{"formula": "NaGaPbO4", "sg": "I-4", "case": "on the lattice of NaGaGeO4", "xc": "HSE06", "mean NN distance [angstrom]": 1.900, "average Pb-site bond length (4 nearest neighbors) [angstrom]": 2.025}
{"formula": "Ba2MgCu", "sg": "R3m", "case": "on the lattice of Ba2MgPd", "xc": "r2SCAN", "mean NN distance [angstrom]": 3.124, "average Cu-site bond length (3 nearest neighbors) [angstrom]": 2.705}